Simulation summary

| Compound | Symmetry | Case | Theory | CH₃ adsorption energy at an anion site [eV] |
|---|---|---|---|---|
| inverse trirutile Cr₂WO₆ (110) surface | - | on: anion | r2SCAN+U | 0.33 |
| inverse spinel nickel ferrite (110) surface | Imma | on: anion | r2SCAN+U | -0.58 |
| calcium manganite (CaMnO₃) | Pnma | (121) facet, on: anion | r2SCAN+U | -0.86 |